We ran r²SCAN on CuBSe2 (space group C2/m) and found that its number of electrons in occupied 3d states per Cu atom is 9.6, its band center ε_3d − E_F of occupied Cu states is -2.76 eV, its number of electrons in occupied 2p states per B atom is 2.3, its number of electrons in occupied 4p states per Se atom is 4.4 and its band center ε_4p − E_F of occupied Se states is -3.62 eV.